Calculated properties

## Cd4ZnS4Te [Imm2]
r2SCAN+SOC results
calculated minimum direct band gap: 0.778 eV

## Be2SrN2 [I4/mcm], on the lattice of BaBe2N2
LAK results
calculated minimum direct band gap: 1.424 eV